First-principles data

Formula	Symmetry	Case	Theory	Remark	Result
reaction CH2NH2* → CH2* + NH2* on Si/Ti-terminated C54-TiSi2(131) (axes a < b < c)	-	-	r2SCAN+rVV10//rev-vdW-DF2	not checked against measurements	reaction energy at infinite separation of the adsorbed species -0.84 eV
interstitial-type H defect near the interface of a monoclinic ZrO₂(001) layer on non-crystalline SiO₂	-	in m-ZrO₂, 4.7 Å from interface 1, coordinated to 1 O for q = +1 and 3 Zr for q = -1	HISS	one site in one model; a metastable level in HSE06; the H stays a proton, with its electrons on the stack's own atoms; the same calculation in HSE06 missed its lab check	defect level (+1/0) measured from the valence band edge of monoclinic ZrO₂ 5.66 eV; defect level (0/-1) measured from the valence band edge of monoclinic ZrO₂ 3.62 eV
Si(100)-2×1 with both atoms of every dimer capped by a single H	-	reaction Si-H* + Hf(NEtMe)4 → Si-NEtMe* + HfH(NEtMe)3 (ligand's swap with surface hydrogen), lateral cell area of 1.18 nm²	HSE06-D3(BJ)//r2SCAN+rVV10	not checked against measurements	overall energy barrier including desorption (largest rise from any state to a later one) 1.34 eV
Al at the (202̄1)[12̄10] symmetric tilt boundary in hexagonal close-packed Ru	-	substitutional solute on the Ru site, 4.18 atoms nm⁻²	PBEsol + Landauer transport	the same calculation in r2SCAN missed its lab check on pure metals' clean boundaries; may not be converged	additional specific resistance due to the solute 0.274 fΩ m²; area-specific resistance 0.746 fΩ m²; electron reflection coefficient R (mean) 52.7 %; Landauer conductance divided by cross-sectional area 0.7066 ×10¹⁵ S/m²
AlN (aluminum nitride)	-	substitutional Ir on the Al site (Ir_Al), direction-averaged, defect charge +2, carrier-phonon scattering not included	PBEsol (partly with r2SCAN force constants) + T-matrix and Boltzmann transport	the same calculation in r2SCAN missed its lab check on dopants that give free carriers; the defect's scattering is probably a little low; from a small supercell, whose images affect the defect strongly	defect density threshold for 10% suppression of κph at T = 300 K 1.3e+18 per cm³; defect density threshold for 50% suppression of κph at T = 300 K 3e+19 per cm³
Cl-covered Ni(111) at a coverage of 1.6 Cl atoms/nm², starting from the clean surface	-	removal of one surface atom as Ni(g), A = 0.62 nm² per surface cell	rev-vdW-DF2//r2SCAN+rVV10	not checked against measurements; an upper bound; its electronic state is in doubt	E_removal (easiest site found, any ligands from the surface) 5.80 eV
amorphous SiO₂ containing one OH for every six silicon atoms (simulated as Si₃₆O₇₅H₆)	-	one HF molecule, guest in the most stable position of one cell, its centre 2.51 Å from the nearest atom of the empty glass, nearest guest–host pair H–O at 1.81 Å	r2SCAN on r2SCAN+rVV10 geometries	not checked against measurements; the glass is a bond-switching model	binding energy of the dissolved species in the host (free gas as zero, negative if bound) -0.43 eV
methylated amorphous SiO₂ with 2.8 × 10¹⁴ Si-CH₃/cm² and 1.4 × 10¹⁴ OH/cm² (SiOCH model)	-	bis(ethylcyclopentadienyl)ruthenium adsorbed on a full inhibitor layer of butyltrihydroxysilane (bound by Si(nBu)(OH)3 → SiC4H11O3* + H*; 2.8 per nm²), slab cell with a surface area of 1.45 nm²	ωB97M-V//r2SCAN+rVV10	not checked against measurements; one patch of a glass that a learned potential made; the slab may have a lower form	energy of molecular adsorption, with negative values meaning bound -0.91 eV
bare CoSi2(111), ending in a Si-Co-Si trilayer	-	Ta atom (bonded to 5 N) of intact adsorbed Ta(NMe2)5, coverage 0.91 per nm²	PBEsol ΔSCF on r2SCAN+rVV10 geometries	not checked against measurements; at best metastable, as a reacted form is lower; less sure for a transition metal in a compound	core-level Ta 4f7/2 binding-energy shift (relative to Ta bonded to 5 N in gaseous Ta(NMe2)5, after adding the adsorbate-free surface's work function) 0.76 eV
4H-SiC:Sb (P63mc, [Sb] = 1.3×10²¹ cm⁻³, 2.78% of Si sites)	-	charge-neutral periodic doping, quasicubic site bonded to 4 carbon atoms, cell fixed to the undoped r2SCAN lattice, dopant site symmetry 3m, no spin-orbit interaction	TASK on r2SCAN geometries	the same calculation in HSE06 missed its lab check; another form is close in energy, and other methods may prefer it	conductivity effective mass along c (pristine host, rigid-band model, same electron density) 0.631 m_e; optical mass tensor component normal to c for undoped host bands rigidly filled to the same electron density 0.369 m_e
(122) twin boundary in the monoclinic phase of HfO₂	-	-	DFT (r2SCAN)	-	radius of the largest interstitial hole, to the nearest nucleus 2.11 angstrom
near-interfacial V_O defect with one Cl atom added, a-SiO₂ on a-InGaZnO₄	-	at a depth of 0.7 Å in amorphous InGaZnO₄ from interface 2	DFT (r2SCAN)	one site in one model; not checked against measurements	Cl binding energy at fixed charge state q = +1 (free-atom reference, positive = bound) 4.57 eV
one added water molecule (whole or as two hydroxyls) in amorphous In-Ga-Zn oxide (In:Ga:Zn = 1:2:1)	-	at a site beside a void where it rests at charge 0 as two hydroxyls, with O bonded to Ga at 1.88 Å, Ga at 1.90 Å, and O bonded to Ga at 1.98 Å, Ga at 2.00 Å, Fermi level at the conduction band minimum, against water vapour	hybrid DFT (HSE06)	a learned potential made the glass; not checked against measurements, and a related check on crystals missed; without dispersion; one site in one model	energy required to form the defect in charge state 0 -1.11 eV
CaCdGe	P-62m	r2SCAN structure	LAK + Boltzmann transport with a constant mean free path	the same calculation in r2SCAN missed its lab check; its Fermi surface is small, so slight doping could change this greatly; a component's sign depends on the scattering that is assumed	ordinary low-field Hall coefficient RH for B ∥ a at 295 K (negative for electrons) 230 ×10⁻¹⁰ m³/C; ordinary weak-field Hall coefficient at 295 K with the field along the c axis (negative for electron-like carriers) -540 ×10⁻¹⁰ m³/C; ordinary Hall effect (OHE) coefficient averaged over orientations at 295 K (weak field, negative for electrons) -26.5 ×10⁻¹⁰ m³/C
amorphous In-Ga-Zn-O (In:Ga:Zn = 3:1:2)	-	O atom (bonded to 2 In, 1 Ga and 1 Zn at 1.83 to 2.49 Å), quenched, defect-free, sample ID 3	HSE06 on r2SCAN geometries	such values missed their lab check; a learned potential made the glass	C_Q (e²qQ/h) of ¹⁷O 3.65 MHz
W(C₂H₄)Cl₄ adsorbed on the W(110) surface	-	-	rev-vdW-DF2	some starts fell apart, so it may be short-lived	carbon–carbon bond length in the adsorbate 1.52 angstrom; r(C–H) within the adsorbate 1.15 angstrom; d_max(W-Cl) within the adsorbate 2.67 angstrom
monoclinic ZrO₂(1̄11), hydroxylated (4.5 bridging OH per nm²)	-	reaction Zr(NMe2)4 → Zr(NMe2)3* + NMe2* (Zr(NMe2)4 = tetrakis(dimethylamido)zirconium) at a full inhibitor layer of acetic acid (bound by AcOH + OH* → C2H3O2* + H2O; 4.5 per nm²), less one molecule per cell,, A = 1.33 nm², P = 10 Pa	transition-state theory on ωB97M-V//r2SCAN+rVV10	not checked against measurements; from a constrained structure, not a true saddle; in the adsorbed product the ligand only bridges to the surface; the product can fall back, so it assumes a further step that takes 1 s; with estimated vibrations	log10 of net reaction events per site per second at 150 °C, disregarding competing reactions -14.6; log10 of net reaction events per site per second at 250 °C, disregarding competing reactions -15.9; log10 of net reaction events per site per second at 350 °C, disregarding competing reactions -16.8
an interstitial O2 molecule in amorphous InGaZnO4 of low density (5.24 g/cm³)	-	at a site beside a void where it rests at charge 0 as a triplet O2 molecule, with O bonded to no metal, and O bonded to no metal	HSE06 (relaxed in HSE06)	a learned potential made the glass; not checked against measurements, and a related check on crystals missed; one site in one model	(-/2-) thermodynamic transition level below the conduction band edge 0.73 eV
an extra O atom in amorphous TiN	-	mean over cells, without zero-point energy	PBEsol on rescaled r2SCAN geometries	not checked against measurements; leaves out a cell with no converged saddle; for H in metallic glasses such barriers are mostly above the measured ones; a learned potential made the glass	Ea per atom for permeation from triplet O₂(g) -1.41 eV
NH₂NH on Cl/Mo(110) at an Cl precoverage of 5.3 atoms/nm²	-	lateral cell area: 1.12 nm²	optB88-vdW//rev-vdW-DF2	the same calculation in rev-vdW-DF2 missed its lab check on clean surfaces; the layer rearranges into a higher form than its reference, and a lower one may exist	ΔE_form (ref. NH₃(g) and H₂(g)) 0.03 eV; ΔE_ads relative to the clean surface (positive = weaker adsorption) 0.43 eV
product complex of the gas-phase reaction Si(CH3)2(N(CH3)2)2 + B(OH)(OSiH3)2 → Si(CH3)2(N(CH3)2)(OB(OSiH3)2) + HN(CH3)2	-	singlet; second reactant: a molecular model of boron's hydroxyl; surface modeled: silica	PBE0-D3(BJ)//ωB97X-D3(BJ)	not checked against measurements	relative enthalpy at 298 K (vs. separated reactants) -121.8 kJ/mol
perovskite compound SrTiO₃	-	P1 phase, (111) film, biaxial strain of -1%	DFT-PBEsol	not checked against measurements; its symmetry isn't settled	calculated bandgap 2.01 eV
amorphous Si3N4 with 4.3 NH2 and 4.3 NH per nm²	-	reaction N-H* + Ru(cymene)(chd) → N-Ru(cymene)(chd·H)* (Ru(cymene)(chd) = (1,3-cyclohexadiene)(p-cymene)ruthenium) at a full inhibitor layer of acetylacetone (enol) (bound by Hacac + NH2* → C5H7O2* + NH3; 3.4 per nm²), less one molecule per cell,, 1.16 nm² cell, gas at 10 Pa	transition-state theory on r2SCAN+rVV10	not checked against measurements; a higher saddle may lie on the way; a spectator ligand has slipped on or left its metal; crowded by its periodic images; from a constrained structure, not a true saddle; its edge-sharing tetrahedra may be unusually reactive; one patch of a glass that a learned potential made; the slab has a lower form; with estimated vibrations	log10 of the forward prefactor in s⁻¹ at 250 °C, with the adsorbed state as the initial state 14.2; log10 of the rate constant from the adsorbed state in s⁻¹ at 250 °C -31.3
all-amorphous Al₂O₃-on-InGaZnO₄ stack	-	O atom (bonded to 1 Ga at 1.92 Å, 2 Zn at 1.99 to 2.17 Å and 1 In at 2.29 Å; 2.4 Å from the defect's centre; 5.0 Å into the amorphous InGaZnO4 from the interface) at an O vacancy (charge +2; 6.4 Å into the amorphous InGaZnO4 from the interface) in a stack	hybrid DFT (HSE06)	one small model of the interface; includes a wider rearrangement of the stack; atoms move off their sites; the defect has rebonded away from its first site	ground-state O partial charge from intrinsic atomic orbitals -1.03 e